Computed values

TaSbS$_5$ in Pm, at 12 GPa by DFT (PBE) → calculated E$_{gap}$ 0.00 eV
HfTiSi$_4$ in Amm2 by PET-OMat-S (machine-learned potential) → enthalpy of formation -0.55 eV/atom
rock-salt InP in Fm-3m by GFN1-xTB (tight binding) → elastic-constant Debye temperature T$_D$ 353.5 K; vs experimental value: InP (zincblende, F-43m): Debye temperature = 420 K (273 K, calorimetric)
Na$_2$VAlO$_4$ in C2/m, ↑↓↑↓ spin stacking of (001) planes by DFT (r2SCAN) (remark: doubtful: it includes the strain energy of another functional's geometry) → relative energy vs. FM start -1.20 meV per V atom
ZrWC$_2$ in R$\bar{3}$m by DFT (PBE) → density 10.74 g cm⁻³, nearest-neighbor distance averaged over all atoms 2.236 Å, a 3.194 Å, cell parameter along the c axis 15.70 Å, average nearest-neighbor distance at the 6-coordinate W site 2.209 Å
Sn$_3$CGe$_2$ in I$\bar{4}$m2, (001) plane strained biaxially by +2.25% by DFT (PBE) → atomic volume 25.5 Å³ per atom
GeHf2N4 in P21/m by SevenNet-l3i5 (machine-learned potential) → modulus of rigidity (Hill average) 40.44 GPa, VRH Young's modulus 109.5 GPa, ν$_{VRH}$ 0.354, polycrystalline longitudinal sound velocity 4.811 km/s, aggregate shear-wave velocity V$_S$ 2.288 km/s, elastic-constant Debye temperature T$_D$ 311.3 K
CdAgCu in Imma, +2% biaxial strain in the (010) plane by DFT (PBEsol) → maximum distance from Cd to its first-shell neighbors 3.211 Å, strain perpendicular to the (010) plane -2.519 %
PbGe in F$\bar{4}$3m by MS2 → atomic volume 31.7 Å³ per atom
OsRuB4 in Pmm2 by DFT (PBEsol) → maximum distance from Ru to its first-shell neighbors 2.270 Å
PdNi$_3$Si$_4$ in Pm by GFN1-xTB (tight binding) (remark: doubtful: it relaxed to a cell whose proportions differ from the given one's by over 8%) → lowest zone-center optical phonon frequency (negative if imaginary) 71.52 cm⁻¹
In$_2$SeS in P$\bar{6}$m2 by PBE+D4 → atomic volume 27.7 Å³ per atom
In$_2$Ni$_9$Er in No. 127 by DFT (PBE) → atomic volume 13.5 Å³ per atom
InAgO in P$\bar{4}$2m by DFT (PBEsol) → atomic volume 19.7 Å³ per atom
Ag$_4$PdCuSn$_2$ in Pm, (001) plane strained biaxially by -0.75% by DFT (r2SCAN) → density of states within about 0.2 eV of the Fermi energy 0.291 states/eV per atom
Cd4S3Se in P3m1, -1.5% biaxial strain in the (0001) plane, other dimensions held by DFT (PBE) → hole eff. mass (directional harmonic avg.) 0.318 m_e, elastic strain energy 5.373 meV per atom, mean in-plane stress σ$_∥$ (positive = tensile) -1.874 GPa
HfTa2C2Si in P-3m1 by DFT (r2SCAN) → density of states within about 0.2 eV of the Fermi energy 0.561 states/eV per atom
MgZn$_3$S$_3$Se in Pm by DFT (PBE) → conduction-band effective mass 0.17 m_e
KLaZr2Se6 in P4/mmm by DFT (PBE) (remark: doubtful: it includes the strain energy of another functional's geometry) → enthalpy of formation -1.35 eV/atom
MnP-type nickel monosilicide by DFT (PBE) → maximum distance from Ni to its first-shell neighbors 2.702 Å
CaMg$_2$As$_2$ in P$\bar{3}$m1 by PET-OMat-S (machine-learned potential) → K$_0$ 49 GPa
ScInGaN$_3$ in Imm2, (001) plane strained biaxially by +2.4% by PET-OMat-S (machine-learned potential) → atomic volume 14.3 Å³ per atom
HfTiB$_4$ in P6/mmm, +1.2% axial strain in the [0001] direction by DFT (r2SCAN) → lowest zone-center optical phonon frequency (negative if imaginary) 218.8 cm⁻¹
Zn$_2$In$_3$AlO$_8$ in R$\bar{3}$m by PBEsol+U → conduction-band effective mass 0.22 m_e
LiO$_8$ in C2/m, (001) plane strained biaxially by +2% by rev-vdW-DF2 → atomic volume 10.7 Å³ per atom
Sr$_3$Hf$_3$Al$_2$C$_2$ in P$\bar{4}$m2, using the Ba$_3$Hf$_3$Al$_2$C$_2$ cell parameters by DFT (r2SCAN) → calculated E$_{gap}$ 0.00 eV
Bi$_2$SeTe$_2$, free-standing 2D crystal by hybrid DFT (HSE06) → calculated E$_{gap}$ 1.54 eV
BaPd$_5$ in P6/mmm, [11$\bar{2}$0]–[1$\bar{1}$00] shear strain: +6.75% by DFT (LDA) → density of states within about 0.2 eV of the Fermi energy 0.878 states/eV per atom, elastic strain energy 10.61 meV per atom, τ 2.821 GPa
TlCuZrN2 in P-4m2 by hybrid DFT (HSE06) → calculated E$_{gap}$ 0.19 eV
Re$_2$WMoTe$_8$ in Pm by PBE+D3(BJ) → density of states within about 0.4 eV of the Fermi energy 0.400 states/eV per atom
Li2PtP2O7 in Imma by DFT (PBE) → conduction-band effective mass 3.06 m_e
PdCuTi$_4$ in P4/mmm by vdW-DF → magnetic moment 0.30 μ_B/atom